Calculated properties

[PBEsol ΔSCF on r2SCAN+rVV10 geometries] adsorbate-free Ta (110) facet, surface Ta atom (bonded to H and 10 Ta; level with the adsorbate-free surface's top heavy atom; one of 2 alike) beside reacted AlMe2(OiPr) (split into C5H12AlO (on Ta) and H (on Ta)), adsorbed at a surface density of 0.81 × 10¹⁴ per cm² (remark: its lab check passed, but had no case like this; other products may be lower): EB(Ta 4f7/2) (EF = 0, calibrated to one experimental line) = 21.87 eV, Ta 4f7/2 CLS relative to the substrate component = 0.30 eV
[r2SCAN ΔSCF on r2SCAN+rVV10 geometries] Si(100)-(2×1) with two F atoms per dimer, one at each end, Ta atom (bonded to 5 Cl, and to F of the surface) of intact adsorbed TaCl5, adsorbed at a surface density of 0.85 × 10¹⁴ per cm² (remark: its lab check passed, but had no case like this; its calibration, in a metal, may not carry over; less sure, as electrons probably drifted into a level that the hole pulls down; less sure for a transition metal in a compound): Ta 4f7/2 binding energy (referenced to the vacuum level of the adsorbate-free surface, calibrated to one measured line) = 32.71 eV
[RPBE ΔSCF on r2SCAN+rVV10 geometries] bare θ-TaN(0001), ending in Ta, surface Ta atom (bonded to 3 N, and to 2 C and 2 O of the adsorbate; 0.1 Å above the adsorbate-free surface's top heavy atom) beside reacted Mo(CO)6 (split into C5MoO5 (on Ta) and CO (on Ta)), adsorbed at a surface density of 1.12 × 10¹⁴ per cm² (remark: its lab check passed, but had no case like this; the surface is metastable, as it has a lower form; its calibration, in a metal, may not carry over; other products may be lower): EB(Ta 4f7/2) (EF = 0, calibrated to one experimental line) = 23.17 eV